At the PBEsol ΔSCF on r2SCAN+rVV10 geometries level, a surface Zn atom (bonded to 2 O, and to 2 Cl of the adsorbate; 1.3 Å above the adsorbate-free surface's top heavy atom) beside the adsorbed product of the step TiCl3* → TiCl2* + Cl* (earlier: TiCl4 dissociates at its bond to Cl) on bare w-ZnO(101̄0) (coverage 0.75 per nm²) (remark: its lab check passed, but had no case like this; its calibration, in a metal, may not carry over; the product may have lower forms) shows a binding energy Eb of the zinc 2p3/2 level with respect to the vacuum level of the surface without adsorbates (calibrated to one measured line) of 1027.63 eV.